Relaxed structures from a DFT study of the reaction O-H* + O-Ga(NMe2)2* → (O)2Ga(NMe2)* + HNMe2 (later ligand exchange; following O-H* + Ga(NMe2)3 → O-Ga(NMe2)2* + HNMe2; the grafted Ga is bonded to one O and one OH of the surface) on amorphous SiO2 with 4.1 OH per nm²

They can include metastable forms, forms that only their symmetry keeps from distorting, and reference structures, such as a clean host or a free molecule. Many lattices were held, and may come from another functional. Learned potentials proposed many of the starting structures, and made any amorphous part.

A slab (4 C, 1 Ga, 23 H, 2 N, 60 O and 29 Si atoms), relaxed in r2SCAN+rVV10 with the first 34 atoms held:
119
Lattice="12.0481 0 0 -0.1842 12.0409 0 0 0 27.5" pbc="T T F"
H 6.495 8.504 6
H 1.397 2.37 6.221
H 5.891 4.253 6.189
H 11.44 11.547 6.235
O 0.269 11.591 6.618
O 0.771 2.226 6.933
O 8.161 3.645 7.092
H 10.633 4.226 7.212
Si 6.606 3.958 7.436
Si 6.571 8.685 7.449
Si 0.771 0.764 7.654
O 7.192 10.182 7.743
H 2.94 4.14 7.884
Si 9.444 3.98 8.027
O 5.941 2.668 8.148
O 7.549 7.546 8.092
O 5.076 8.57 8.086
O 2.237 0.405 8.21
O 6.488 5.182 8.481
O 9.145 0.083 8.704
O 11.695 0.874 8.784
O 9.067 5.368 8.81
O 3.884 10.753 8.875
O 9.703 2.679 8.951
Si 7.654 6.183 8.968
Si 7.948 10.878 9
Si 3.326 0.06 9.347
Si 10.2 1.178 9.301
Si 4.285 9.267 9.312
O 8.806 9.659 9.647
O 2.968 8.441 9.835
O 6.863 11.426 10.101
O 5.329 9.28 10.562
O 2.308 11.819 10.685
Si 3.019 4.292 9.329
O 3.009 5.889 9.451
O 4.471 1.166 9.661
Si 5.37 2.515 9.674
O 4.391 3.752 9.99
O 1.814 3.584 10.156
O 7.322 6.413 10.539
Si 2.854 7.016 10.566
O 6.527 2.622 10.823
O 10.352 1.088 10.902
Si 9.203 9.48 11.215
O 1.41 6.779 11.274
O 11.733 3.27 11.548
O 10.689 9.996 11.512
O 4.141 7.021 11.568
Si 1.302 3.3 11.669
O 9.009 7.962 11.702
Si 7.106 11.489 11.704
O 9.045 3.18 11.761
Si 10.451 2.36 11.911
Si 4.957 8.399 11.907
O 7.966 0.858 12.043
Si 7.615 2.432 12.02
Si 7.657 7.099 11.955
Si 2.014 0.272 12.147
O 8.182 10.362 12.104
O 1.95 1.906 12.224
O 0.341 11.769 12.392
O 6.41 8.013 12.48
O 1.693 4.562 12.646
Si 1.184 6.113 12.741
O 5.853 11.315 12.711
O 3.955 9.243 12.847
Si 11.426 10.566 12.834
O 7.944 6.098 13.188
O 11.717 6.127 13.345
O 2.771 11.612 13.272
O 10.714 1.832 13.406
O 0.209 9.297 13.4
O 7.173 2.767 13.538
O 1.971 7.164 13.71
H 5.703 4.596 13.944
O 10.366 11.222 13.898
Si 3.372 10.263 13.96
H 3.955 4.72 14.194
H 4.951 6.184 14.223
Si 1.176 8.432 14.383
Si 5.943 11.304 14.364
Si 10.302 0.705 14.481
C 4.932 5.118 14.513
H 8.038 10.531 14.536
Si 8.219 6.593 14.722
O 8.744 0.913 14.828
Si 11.194 6.581 14.834
O 9.722 7.216 14.757
O 6.205 0.76 14.909
Si 7.397 1.863 14.91
O 2.285 9.484 14.89
O 7.151 10.318 14.855
O 4.583 10.664 14.933
H 7.084 8.537 15.106
O 7.136 7.59 15.337
O 0.172 7.703 15.44
O 8.204 5.265 15.685
O 11.271 0.973 15.751
O 11.03 5.276 15.802
H 11.736 4.63 15.886
N 5.121 4.948 15.933
H 9.078 4.917 15.937
O 7.392 2.74 16.212
H 3.119 5.352 16.44
H 4.186 6.768 16.508
H 11.137 0.466 16.555
Ga 6.632 4.325 16.748
C 4.141 5.68 16.7
H 4.277 5.517 17.772
H 6.458 6.65 18.409
N 7.037 4.634 18.496
H 7.702 2.683 18.854
C 6.751 5.892 19.142
C 7.481 3.603 19.401
H 7.636 6.275 19.675
H 8.396 3.907 19.936
H 5.939 5.812 19.887
H 6.725 3.368 20.169

A slab (4 C, 1 Ga, 23 H, 2 N, 60 O and 29 Si atoms), relaxed in r2SCAN+rVV10 with the first 34 atoms held:
119
Lattice="12.0481 0 0 -0.1842 12.0409 0 0 0 27.5" pbc="T T F"
H 6.495 8.504 6
H 1.397 2.37 6.221
H 5.891 4.253 6.189
H 11.44 11.547 6.235
O 0.269 11.591 6.618
O 0.771 2.226 6.933
O 8.161 3.645 7.092
H 10.633 4.226 7.212
Si 6.606 3.958 7.436
Si 6.571 8.685 7.449
Si 0.771 0.764 7.654
O 7.192 10.182 7.743
H 2.94 4.14 7.884
Si 9.444 3.98 8.027
O 5.941 2.668 8.148
O 7.549 7.546 8.092
O 5.076 8.57 8.086
O 2.237 0.405 8.21
O 6.488 5.182 8.481
O 9.145 0.083 8.704
O 11.695 0.874 8.784
O 9.067 5.368 8.81
O 3.884 10.753 8.875
O 9.703 2.679 8.951
Si 7.654 6.183 8.968
Si 7.948 10.878 9
Si 3.326 0.06 9.347
Si 10.2 1.178 9.301
Si 4.285 9.267 9.312
O 8.806 9.659 9.647
O 2.968 8.441 9.835
O 6.863 11.426 10.101
O 5.329 9.28 10.562
O 2.308 11.819 10.685
Si 3.019 4.291 9.329
O 3.007 5.889 9.451
O 4.471 1.166 9.661
Si 5.37 2.516 9.674
O 4.39 3.752 9.99
O 1.814 3.582 10.154
O 7.322 6.413 10.539
Si 2.853 7.016 10.565
O 6.526 2.621 10.823
O 10.352 1.089 10.903
Si 9.202 9.48 11.215
O 1.408 6.78 11.271
O 11.733 3.271 11.548
O 10.687 9.997 11.514
O 4.139 7.02 11.567
Si 1.302 3.3 11.668
O 9.008 7.962 11.704
Si 7.106 11.488 11.704
O 9.044 3.181 11.759
Si 10.451 2.362 11.91
Si 4.956 8.399 11.906
O 7.963 0.857 12.046
Si 7.615 2.432 12.021
Si 7.656 7.097 11.957
Si 2.014 0.272 12.148
O 8.181 10.362 12.104
O 1.95 1.906 12.224
O 0.341 11.77 12.394
O 6.408 8.01 12.481
O 1.696 4.564 12.643
Si 1.184 6.114 12.738
O 5.851 11.31 12.708
O 3.954 9.242 12.845
Si 11.422 10.569 12.836
O 7.942 6.095 13.19
O 11.718 6.125 13.344
O 2.772 11.613 13.271
O 10.711 1.835 13.406
O 0.204 9.3 13.404
O 7.174 2.771 13.538
O 1.971 7.167 13.706
O 10.361 11.228 13.898
H 5.634 4.486 13.997
Si 3.372 10.263 13.959
H 4.987 6.13 14.194
H 3.905 4.732 14.291
Si 1.175 8.434 14.382
Si 5.944 11.301 14.361
Si 10.299 0.711 14.483
H 8.041 10.536 14.541
C 4.915 5.088 14.554
Si 8.222 6.587 14.725
O 8.742 0.924 14.838
Si 11.198 6.578 14.835
O 9.725 7.21 14.758
O 6.203 0.76 14.9
Si 7.39 1.867 14.912
O 2.284 9.486 14.889
O 7.153 10.319 14.854
O 4.585 10.661 14.932
H 7.089 8.532 15.105
O 7.14 7.586 15.339
O 0.175 7.702 15.44
O 8.214 5.26 15.69
O 11.271 0.976 15.751
O 11.042 5.276 15.804
H 11.749 4.63 15.887
H 9.091 4.928 15.955
N 5.141 4.998 15.978
O 7.36 2.74 16.216
H 3.191 5.585 16.507
H 4.364 6.917 16.452
H 11.131 0.479 16.559
C 4.241 5.852 16.718
Ga 6.646 4.336 16.774
H 4.397 5.75 17.795
H 6.707 6.693 18.403
N 7.128 4.64 18.506
H 7.607 2.639 18.891
C 6.909 5.915 19.146
C 7.426 3.572 19.431
H 7.799 6.227 19.716
H 6.063 5.899 19.856
H 8.328 3.8 20.022
H 6.608 3.395 20.15

A slab (4 C, 1 Ga, 23 H, 2 N, 60 O and 29 Si atoms), relaxed in r2SCAN+rVV10 with the first 34 atoms held:
119
Lattice="12.0481 0 0 -0.1842 12.0409 0 0 0 27.5" pbc="T T F"
H 6.495 8.504 6
H 1.397 2.37 6.221
H 5.891 4.253 6.189
H 11.44 11.547 6.235
O 0.269 11.591 6.618
O 0.771 2.226 6.933
O 8.161 3.645 7.092
H 10.633 4.226 7.212
Si 6.606 3.958 7.436
Si 6.571 8.685 7.449
Si 0.771 0.764 7.654
O 7.192 10.182 7.743
H 2.94 4.14 7.884
Si 9.444 3.98 8.027
O 5.941 2.668 8.148
O 7.549 7.546 8.092
O 5.076 8.57 8.086
O 2.237 0.405 8.21
O 6.488 5.182 8.481
O 9.145 0.083 8.704
O 11.695 0.874 8.784
O 9.067 5.368 8.81
O 3.884 10.753 8.875
O 9.703 2.679 8.951
Si 7.654 6.183 8.968
Si 7.948 10.878 9
Si 3.326 0.06 9.347
Si 10.2 1.178 9.301
Si 4.285 9.267 9.312
O 8.806 9.659 9.647
O 2.968 8.441 9.835
O 6.863 11.426 10.101
O 5.329 9.28 10.562
O 2.308 11.819 10.685
Si 3.023 4.292 9.328
O 3.031 5.89 9.446
O 4.471 1.164 9.659
Si 5.371 2.51 9.672
O 4.387 3.743 9.996
O 1.808 3.603 10.159
O 7.321 6.408 10.538
Si 2.865 7.015 10.56
O 6.526 2.615 10.82
O 10.339 1.089 10.906
Si 9.22 9.475 11.206
O 1.413 6.773 11.252
O 11.72 3.275 11.543
O 10.708 9.993 11.493
O 4.139 7.02 11.577
Si 1.289 3.303 11.665
O 9.03 7.951 11.675
Si 7.104 11.447 11.721
O 9.027 3.158 11.799
Si 10.446 2.354 11.922
Si 7.673 7.103 11.948
Si 4.963 8.405 11.909
Si 7.593 2.409 12.032
Si 2.01 0.275 12.143
O 7.926 0.836 12.081
O 8.209 10.352 12.089
O 1.947 1.914 12.221
O 0.34 11.774 12.379
O 6.412 7.999 12.467
O 1.68 4.564 12.656
Si 1.173 6.12 12.715
O 5.88 11.2 12.747
O 3.939 9.232 12.843
Si 11.414 10.579 12.823
O 7.984 6.106 13.179
O 11.702 6.154 13.305
O 2.766 11.619 13.27
O 10.745 1.838 13.414
O 0.199 9.305 13.392
O 7.103 2.763 13.538
O 1.965 7.16 13.698
O 10.367 11.245 13.881
H 5.794 4.871 13.96
Si 3.373 10.27 13.953
H 4.223 5.656 14.265
Si 1.171 8.443 14.361
Si 6 11.163 14.415
Si 10.305 0.709 14.487
C 4.969 4.964 14.665
Si 8.213 6.678 14.71
H 4.517 3.98 14.806
Si 11.185 6.617 14.791
O 9.733 7.276 14.757
O 6.263 0.654 14.896
O 8.788 1.068 14.889
Si 7.35 1.838 14.894
O 2.279 9.483 14.882
O 4.558 10.652 14.948
O 7.191 10.259 14.965
H 7.11 9.272 15.075
O 7.085 7.56 15.318
O 0.184 7.699 15.427
H 11.628 4.525 15.576
O 8.365 5.244 15.613
O 11.042 5.272 15.732
O 11.298 0.939 15.754
H 9.298 4.979 15.779
H 5.943 6.408 15.76
N 5.477 5.476 15.961
O 7.135 2.728 16.194
H 11.298 0.276 16.447
H 3.641 6.38 16.486
Ga 6.985 4.425 16.738
C 4.371 5.689 16.918
H 3.882 4.736 17.132
H 4.762 6.099 17.849
H 7.098 6.864 18.184
N 7.171 4.782 18.509
C 7.409 6.142 18.947
H 7.475 2.778 19.046
H 8.474 6.334 19.158
C 7.643 3.782 19.443
H 8.719 3.885 19.663
H 6.851 6.363 19.87
H 7.107 3.86 20.4

A slab (4 C, 1 Ga, 23 H, 2 N, 60 O and 29 Si atoms), relaxed in r2SCAN+rVV10 with the first 34 atoms held:
119
Lattice="12.0481 0 0 -0.1842 12.0409 0 0 0 27.5" pbc="T T F"
H 6.495 8.504 6
H 1.397 2.37 6.221
H 5.891 4.253 6.189
H 11.44 11.547 6.236
O 0.269 11.59 6.618
O 0.771 2.226 6.933
O 8.161 3.645 7.092
H 10.634 4.226 7.212
Si 6.606 3.958 7.436
Si 6.571 8.685 7.449
Si 0.771 0.764 7.654
O 7.192 10.182 7.744
H 2.94 4.14 7.884
Si 9.444 3.98 8.027
O 5.941 2.668 8.148
O 7.549 7.546 8.092
O 5.076 8.57 8.086
O 2.237 0.405 8.21
O 6.488 5.182 8.481
O 9.145 0.083 8.704
O 11.695 0.874 8.784
O 9.067 5.368 8.81
O 3.884 10.753 8.875
O 9.703 2.679 8.951
Si 7.654 6.183 8.968
Si 7.948 10.878 9
Si 3.326 0.06 9.346
Si 10.2 1.178 9.301
Si 4.285 9.267 9.312
O 8.806 9.659 9.647
O 2.968 8.441 9.835
O 6.863 11.426 10.101
O 5.329 9.28 10.562
O 2.308 11.819 10.685
Si 3.004 4.285 9.332
O 2.972 5.88 9.471
O 4.477 1.167 9.667
Si 5.37 2.523 9.686
O 4.386 3.758 9.988
O 1.81 3.541 10.146
O 7.292 6.453 10.514
Si 2.842 7.018 10.581
O 10.318 1.072 10.903
O 6.5 2.648 10.884
Si 9.228 9.491 11.204
O 1.411 6.789 11.31
O 10.731 9.965 11.465
O 11.731 3.231 11.559
O 4.148 7.017 11.561
Si 1.303 3.275 11.668
O 9.01 7.98 11.697
Si 7.104 11.47 11.71
O 9.039 3.167 11.788
Si 10.444 2.332 11.922
Si 7.647 7.137 11.918
Si 4.949 8.402 11.908
O 7.898 0.859 12.091
Si 7.607 2.437 12.07
O 8.232 10.395 12.096
Si 2.019 0.256 12.152
O 1.954 1.887 12.237
O 0.348 11.744 12.375
O 6.407 8.029 12.488
O 1.71 4.54 12.623
O 5.865 11.231 12.723
Si 1.176 6.08 12.762
O 3.934 9.225 12.848
Si 11.482 10.495 12.795
O 7.949 6.067 13.075
O 0.277 9.228 13.321
O 2.763 11.589 13.283
O 10.689 1.768 13.405
O 11.71 6.085 13.351
O 7.285 2.762 13.658
O 1.978 7.096 13.757
O 10.43 11.111 13.884
Si 3.342 10.229 13.973
Si 1.16 8.371 14.391
Si 5.945 11.219 14.376
Si 10.374 0.582 14.457
H 7.718 4.263 14.615
Si 8.202 6.428 14.642
H 8.03 10.504 14.717
O 8.805 0.731 14.815
O 6.257 0.689 14.903
Si 11.232 6.417 14.903
O 9.702 6.963 14.867
O 2.264 9.441 14.901
O 7.125 10.216 14.895
O 4.562 10.633 14.94
Si 7.504 1.714 14.966
H 7.128 8.358 15.2
O 7.996 4.927 15.286
O 7.138 7.394 15.345
O 0.113 7.683 15.421
O 11.355 0.732 15.733
O 11.366 5.107 15.803
H 11.601 1.621 16.005
O 7.569 2.521 16.312
H 10.631 4.804 16.463
H 5.151 3.822 16.563
H 4.968 5.594 16.591
Ga 7.881 4.118 17.152
C 5.15 4.701 17.213
H 10.009 2.238 17.509
N 9.681 4.315 17.682
H 4.3 4.6 17.902
N 6.393 4.785 17.96
C 10.325 3.079 18.132
H 11.417 3.18 18.07
H 9.499 6.337 18.268
H 6.304 6.884 18.334
C 9.976 5.413 18.608
H 11.059 5.589 18.638
C 6.411 5.92 18.86
H 10.076 2.833 19.175
H 7.336 5.947 19.439
H 9.64 5.206 19.634
H 5.58 5.846 19.576

A slab (4 C, 1 Ga, 23 H, 2 N, 60 O and 29 Si atoms), relaxed in r2SCAN+rVV10 with the first 34 atoms held:
119
Lattice="12.0481 0 0 -0.1842 12.0409 0 0 0 27.5" pbc="T T F"
H 6.495 8.504 6
H 1.397 2.37 6.221
H 5.891 4.253 6.189
H 11.44 11.547 6.236
O 0.269 11.59 6.618
O 0.771 2.226 6.933
O 8.161 3.645 7.092
H 10.634 4.226 7.212
Si 6.606 3.958 7.436
Si 6.571 8.685 7.449
Si 0.771 0.764 7.654
O 7.192 10.182 7.744
H 2.94 4.14 7.884
Si 9.444 3.98 8.027
O 5.941 2.668 8.148
O 7.549 7.546 8.092
O 5.076 8.57 8.086
O 2.237 0.405 8.21
O 6.488 5.182 8.481
O 9.145 0.083 8.704
O 11.695 0.874 8.784
O 9.067 5.368 8.81
O 3.884 10.753 8.875
O 9.703 2.679 8.951
Si 7.654 6.183 8.968
Si 7.948 10.878 9
Si 3.326 0.06 9.346
Si 10.2 1.178 9.301
Si 4.285 9.267 9.312
O 8.806 9.659 9.647
O 2.968 8.441 9.835
O 6.863 11.426 10.101
O 5.329 9.28 10.562
O 2.308 11.819 10.685
Si 3.006 4.285 9.333
O 2.978 5.88 9.475
O 4.477 1.165 9.666
Si 5.371 2.519 9.685
O 4.386 3.753 9.99
O 1.805 3.547 10.144
O 7.272 6.47 10.506
Si 2.848 7.019 10.584
O 10.315 1.074 10.904
O 6.504 2.638 10.88
Si 9.243 9.489 11.198
O 1.42 6.786 11.321
O 10.745 9.962 11.458
O 11.73 3.237 11.566
O 4.154 7.021 11.566
Si 1.303 3.277 11.666
O 9.017 7.974 11.68
Si 7.104 11.439 11.719
O 9.035 3.146 11.817
Si 10.452 2.323 11.935
Si 7.64 7.159 11.903
Si 4.946 8.412 11.912
Si 2.019 0.259 12.15
O 7.871 0.837 12.121
Si 7.599 2.413 12.073
O 8.252 10.388 12.084
O 1.954 1.891 12.233
O 0.353 11.741 12.371
O 6.405 8.042 12.501
O 1.733 4.535 12.626
O 5.883 11.145 12.739
Si 1.203 6.075 12.774
O 3.912 9.225 12.841
Si 11.472 10.505 12.798
O 7.941 6.068 13.039
O 0.265 9.227 13.321
O 2.77 11.607 13.281
O 10.72 1.759 13.41
O 11.749 6.048 13.393
O 7.251 2.757 13.657
O 1.992 7.108 13.765
O 10.428 11.129 13.878
Si 3.339 10.244 13.967
H 7.947 4.121 14.411
Si 1.164 8.389 14.384
Si 5.977 11.132 14.398
Si 10.375 0.585 14.477
Si 8.279 6.333 14.597
O 9.732 6.979 14.813
O 6.28 0.62 14.876
O 8.843 0.862 14.892
Si 11.258 6.44 14.92
O 2.255 9.463 14.898
O 4.55 10.617 14.946
Si 7.46 1.701 14.972
O 7.179 10.232 14.968
O 8.318 4.744 15.091
H 7.076 9.274 15.076
H 5.384 4.592 15.448
O 7.187 7.146 15.441
O 0.138 7.699 15.434
O 11.385 0.718 15.74
O 11.374 5.174 15.897
H 11.636 1.608 16
H 6.794 6.548 16.209
O 7.359 2.527 16.323
H 4.414 5.71 16.417
C 5.143 4.893 16.471
H 10.613 4.89 16.491
Ga 7.816 4.174 16.926
H 4.67 4.039 16.973
N 6.353 5.356 17.167
H 9.903 2.319 17.575
N 9.486 4.381 17.742
C 10.127 3.162 18.235
H 11.216 3.3 18.267
H 9.217 6.406 18.264
C 6.031 5.802 18.522
H 5.33 6.644 18.481
C 9.683 5.499 18.661
H 10.756 5.704 18.771
H 6.932 6.139 19.039
H 5.561 5.01 19.124
H 9.798 2.891 19.249
H 9.276 5.308 19.666

A slab (4 C, 1 Ga, 23 H, 2 N, 60 O and 29 Si atoms), relaxed in r2SCAN+rVV10 with the first 34 atoms held:
119
Lattice="12.0481 0 0 -0.1842 12.0409 0 0 0 27.5" pbc="T T F"
H 6.495 8.504 6
H 1.397 2.37 6.221
H 5.891 4.253 6.189
H 11.44 11.547 6.236
O 0.269 11.59 6.618
O 0.771 2.226 6.933
O 8.161 3.645 7.092
H 10.634 4.226 7.212
Si 6.606 3.958 7.436
Si 6.571 8.685 7.449
Si 0.771 0.764 7.654
O 7.192 10.182 7.744
H 2.94 4.14 7.884
Si 9.444 3.98 8.027
O 5.941 2.668 8.148
O 7.549 7.546 8.092
O 5.076 8.57 8.086
O 2.237 0.405 8.21
O 6.488 5.182 8.481
O 9.145 0.083 8.704
O 11.695 0.874 8.784
O 9.067 5.368 8.81
O 3.884 10.753 8.875
O 9.703 2.679 8.951
Si 7.654 6.183 8.968
Si 7.948 10.878 9
Si 3.326 0.06 9.346
Si 10.2 1.178 9.301
Si 4.285 9.267 9.312
O 8.806 9.659 9.647
O 2.968 8.441 9.835
O 6.863 11.426 10.101
O 5.329 9.28 10.562
O 2.308 11.819 10.685
Si 3.008 4.286 9.33
O 2.982 5.881 9.468
O 4.475 1.166 9.663
Si 5.371 2.518 9.684
O 4.387 3.754 9.989
O 1.807 3.548 10.138
O 7.279 6.462 10.508
Si 2.85 7.018 10.579
O 10.314 1.075 10.904
O 6.503 2.632 10.878
Si 9.248 9.486 11.195
O 1.417 6.781 11.309
O 10.748 9.969 11.456
O 11.729 3.242 11.551
O 4.154 7.018 11.562
Si 1.302 3.278 11.658
O 9.025 7.969 11.667
Si 7.107 11.428 11.72
O 9.03 3.143 11.819
Si 10.452 2.328 11.929
Si 7.649 7.153 11.907
Si 4.95 8.408 11.909
Si 2.02 0.26 12.149
O 7.871 0.829 12.123
Si 7.595 2.405 12.07
O 8.262 10.386 12.083
O 1.953 1.893 12.228
O 0.355 11.744 12.373
O 6.41 8.041 12.487
O 1.732 4.535 12.619
O 5.894 11.124 12.745
Si 1.2 6.075 12.764
O 3.911 9.222 12.835
Si 11.469 10.51 12.799
O 7.956 6.082 13.054
O 0.255 9.229 13.324
O 2.775 11.609 13.279
O 10.732 1.771 13.405
O 11.749 6.044 13.387
O 7.235 2.745 13.654
O 1.994 7.11 13.75
O 10.429 11.146 13.879
Si 3.344 10.243 13.961
H 7.975 4.193 14.375
Si 1.166 8.388 14.375
Si 5.998 11.077 14.406
Si 10.393 0.603 14.479
Si 8.235 6.436 14.623
O 9.74 7 14.81
O 6.32 0.569 14.886
O 8.871 0.905 14.918
Si 11.248 6.45 14.907
O 2.255 9.463 14.888
O 4.549 10.611 14.946
Si 7.458 1.691 14.961
O 7.171 10.146 14.967
O 8.309 4.795 15.084
H 7.081 9.179 15.105
H 5.392 4.614 15.213
O 0.152 7.689 15.43
O 7.174 7.217 15.462
O 11.412 0.739 15.734
O 11.371 5.176 15.889
H 11.677 1.631 15.975
C 5.072 4.806 16.238
H 4.264 5.543 16.218
O 7.304 2.529 16.314
H 10.608 4.928 16.472
H 6.546 6.225 16.465
H 4.716 3.873 16.679
Ga 7.803 4.176 16.833
N 6.214 5.345 17.015
N 9.355 4.486 17.799
H 9.841 2.436 17.862
H 9.016 6.553 18.057
H 4.988 6.443 18.336
C 5.816 5.731 18.38
C 9.992 3.345 18.451
H 11.072 3.522 18.538
C 9.482 5.712 18.581
H 10.544 5.959 18.711
H 5.496 4.853 18.947
H 6.658 6.2 18.889
H 9.603 3.162 19.464
H 9.038 5.629 19.585

A slab (2 C, 1 Ga, 16 H, 1 N, 60 O and 29 Si atoms), relaxed in r2SCAN+rVV10 with the first 34 atoms held:
109
Lattice="12.0481 0 0 -0.1842 12.0409 0 0 0 27.5" pbc="T T F"
H 6.495 8.504 6
H 1.397 2.37 6.221
H 5.891 4.253 6.189
H 11.44 11.547 6.236
O 0.269 11.59 6.618
O 0.771 2.226 6.933
O 8.161 3.645 7.092
H 10.634 4.226 7.212
Si 6.606 3.958 7.436
Si 6.571 8.685 7.449
Si 0.771 0.764 7.654
O 7.192 10.182 7.744
H 2.94 4.14 7.884
Si 9.444 3.98 8.027
O 5.941 2.668 8.148
O 7.549 7.546 8.092
O 5.076 8.57 8.086
O 2.237 0.405 8.21
O 6.488 5.182 8.481
O 9.145 0.083 8.704
O 11.695 0.874 8.784
O 9.067 5.368 8.81
O 3.884 10.753 8.875
O 9.703 2.679 8.951
Si 7.654 6.183 8.968
Si 7.948 10.878 9
Si 3.326 0.06 9.346
Si 10.2 1.178 9.301
Si 4.285 9.267 9.312
O 8.806 9.659 9.647
O 2.968 8.441 9.835
O 6.863 11.426 10.101
O 5.329 9.28 10.562
O 2.308 11.819 10.685
Si 3.023 4.3 9.331
O 3.039 5.896 9.453
O 4.477 1.16 9.66
Si 5.366 2.511 9.664
O 4.388 3.741 9.997
O 1.809 3.608 10.158
O 7.312 6.462 10.518
Si 2.858 7.019 10.571
O 6.558 2.616 10.776
O 10.328 1.075 10.903
Si 9.193 9.481 11.219
O 1.406 6.775 11.255
O 11.738 3.245 11.547
O 10.662 10.043 11.501
O 4.137 7.029 11.583
Si 1.309 3.317 11.676
O 9.014 7.969 11.732
Si 7.085 11.483 11.708
O 9.057 3.159 11.843
Si 10.477 2.32 11.927
Si 4.971 8.399 11.921
Si 7.594 2.421 12.005
Si 7.67 7.085 11.96
Si 2.007 0.29 12.14
O 7.948 0.851 12.072
O 8.149 10.344 12.109
O 1.979 1.928 12.217
O 0.312 11.839 12.36
O 6.412 7.967 12.518
O 1.679 4.585 12.65
Si 1.151 6.136 12.731
O 5.831 11.315 12.708
Si 11.403 10.632 12.815
O 3.981 9.252 12.866
O 7.987 5.944 13.036
O 11.682 6.172 13.311
O 2.746 11.611 13.262
O 10.734 1.817 13.425
O 0.223 9.384 13.355
O 7.054 2.804 13.483
H 9.334 3.903 13.667
O 1.925 7.208 13.692
O 10.329 11.273 13.873
Si 3.366 10.276 13.964
H 7.875 10.174 14.246
Si 1.133 8.488 14.358
Si 5.942 11.304 14.368
Si 10.256 0.719 14.52
O 9.333 4.3 14.549
Si 8.557 5.75 14.55
O 6.182 0.779 14.892
O 8.732 1.12 14.881
Si 7.316 1.926 14.873
Si 11.279 6.515 14.887
O 9.697 6.863 14.889
O 2.276 9.496 14.885
O 7.176 10.399 14.87
O 4.559 10.713 14.942
O 0.093 7.807 15.398
O 7.383 5.82 15.631
H 3.215 6.133 15.556
H 11.164 4.488 15.675
O 11.182 0.793 15.841
H 2.869 3.639 15.769
O 11.685 5.282 15.854
Ga 6.275 4.48 16.042
O 7.112 2.896 16.121
H 4.709 6.829 16.215
N 4.555 4.739 16.404
C 3.949 6.059 16.368
H 10.851 1.281 16.599
H 4.128 2.687 16.583
C 3.612 3.65 16.58
H 3.432 6.273 17.313
H 3.069 3.752 17.529

A slab (2 C, 1 Ga, 16 H, 1 N, 60 O and 29 Si atoms), relaxed in r2SCAN+rVV10 with the first 34 atoms held:
109
Lattice="12.0481 0 0 -0.1842 12.0409 0 0 0 27.5" pbc="T T F"
H 6.495 8.504 6
H 1.397 2.37 6.221
H 5.891 4.253 6.189
H 11.44 11.547 6.236
O 0.269 11.59 6.618
O 0.771 2.226 6.933
O 8.161 3.645 7.092
H 10.634 4.226 7.212
Si 6.606 3.958 7.436
Si 6.571 8.685 7.449
Si 0.771 0.764 7.654
O 7.192 10.182 7.744
H 2.94 4.14 7.884
Si 9.444 3.98 8.027
O 5.941 2.668 8.148
O 7.549 7.546 8.092
O 5.076 8.57 8.086
O 2.237 0.405 8.21
O 6.488 5.182 8.481
O 9.145 0.083 8.704
O 11.695 0.874 8.784
O 9.067 5.368 8.81
O 3.884 10.753 8.875
O 9.703 2.679 8.951
Si 7.654 6.183 8.968
Si 7.948 10.878 9
Si 3.326 0.06 9.346
Si 10.2 1.178 9.301
Si 4.285 9.267 9.312
O 8.806 9.659 9.647
O 2.968 8.441 9.835
O 6.863 11.426 10.101
O 5.329 9.28 10.562
O 2.308 11.819 10.685
Si 3.026 4.3 9.33
O 3.039 5.896 9.453
O 4.476 1.16 9.661
Si 5.367 2.512 9.665
O 4.391 3.743 9.997
O 1.813 3.604 10.154
O 7.312 6.461 10.518
Si 2.859 7.019 10.571
O 6.559 2.617 10.778
O 10.333 1.078 10.903
Si 9.192 9.481 11.219
O 1.409 6.775 11.257
O 11.74 3.255 11.537
O 10.661 10.045 11.504
O 4.139 7.029 11.582
Si 1.312 3.317 11.671
O 9.015 7.969 11.73
Si 7.086 11.483 11.708
O 9.059 3.16 11.842
Si 10.482 2.328 11.92
Si 4.973 8.398 11.921
Si 7.597 2.419 12.005
Si 7.671 7.085 11.96
Si 2.006 0.288 12.14
O 7.955 0.851 12.062
O 8.146 10.341 12.11
O 1.974 1.926 12.215
O 0.312 11.834 12.366
O 6.413 7.969 12.517
O 1.688 4.582 12.646
Si 1.158 6.132 12.733
O 5.834 11.322 12.712
Si 11.4 10.629 12.82
O 3.985 9.253 12.865
O 7.99 5.948 13.038
O 11.692 6.162 13.316
O 2.748 11.613 13.261
O 10.754 1.829 13.419
O 0.217 9.378 13.361
O 7.06 2.795 13.485
H 9.337 3.908 13.652
O 1.933 7.205 13.693
O 10.323 11.272 13.877
Si 3.368 10.277 13.962
H 7.863 10.164 14.234
Si 1.136 8.482 14.357
Si 5.944 11.307 14.371
Si 10.269 0.736 14.506
O 9.337 4.298 14.538
Si 8.566 5.747 14.548
O 6.185 0.779 14.905
O 8.734 1.093 14.859
Si 7.329 1.919 14.875
Si 11.289 6.501 14.894
O 9.708 6.856 14.893
O 2.276 9.496 14.881
O 7.178 10.401 14.87
O 4.558 10.715 14.942
O 0.101 7.8 15.4
O 7.396 5.82 15.633
H 11.207 4.466 15.72
H 3.205 6.108 15.697
O 11.217 0.945 15.799
O 11.706 5.279 15.867
H 2.872 3.633 15.999
O 7.141 2.886 16.127
Ga 6.312 4.475 16.086
H 4.736 6.823 16.242
N 4.601 4.737 16.486
C 3.991 6.055 16.463
H 10.987 0.51 16.622
H 4.191 2.688 16.723
C 3.676 3.652 16.749
H 3.533 6.29 17.433
H 3.208 3.766 17.736
